Simulation summary

Formula  Space group  Method  Volume [Å3/atom]
monoclinic ZrSnSe4  P2/m, monoclinic  PBE+D3(BJ)  25.2
trigonal ZnSiP2  P3m1, trigonal  PET-OMat-S (machine-learned potential)  19.6
BaGa4Sn  P3m1  PBEsol  23.5
Ti2TaNbCo12  I4/mmm  PET-OMat-S (machine-learned potential)  11.7
tetragonal ordered Hf0.5Zr0.5O2  I4_1/a, tetragonal  SevenNet-0 (machine-learned potential)  11.5
cubic PtCu3  Pm-3m, cubic  PET-OMat-S (machine-learned potential)  12.8
Ga4AlSb5  Imm2  MACE-MPA-0 (machine-learned potential)  29.8
orthorhombic Fe3WCo2Ni2  Cmm2, orthorhombic  PBEsol  11.1
monoclinic CoNiAl2  P2_1, monoclinic  MACE-MPA-0 (machine-learned potential)  12.1
Mg2PBr  P-6m2  PET-OMAD-S+D3(BJ) (machine-learned potential)  23.3
monoclinic BiSb3SeTe5  Cm, monoclinic  MACE-MPA-0+D3(BJ) (machine-learned potential)  31.4
monoclinic ordered AlAs0.2Sb0.3P0.5  Pm, monoclinic  PET-OMAD-S (machine-learned potential)  23.3